DFT results

Within DFT (r2SCAN), a Sc_{Ti} center in rutile TiO2 (space group P42/mnm, tetragonal) (charge -1, atom: Ti with 6 O at 1.90 to 2.00 Å, 3.0 Å from the defect) is found to have a Bader charge of Ti (ground state) of 2.33 e and a change in the Bader charge of Ti (from the perfect crystal) of -0.01 e.